Si (Fd-3m), Nb on Si's site at the Frank partial of vacancy type, Burgers vector 1/3⟨111⟩, line along ⟨110⟩, fault plane (111), core structure: 5/7 ring, with every atom fourfold, one defect per 15.4 Å of line; HSE06 on r²SCAN geometries (remark: the same calculation in r2SCAN missed its lab check); binding energy to the dislocation in charge state 0 (positive = attractive) 2.27 eV; binding energy to the dislocation in charge state +1 (positive = attractive) 2.17 eV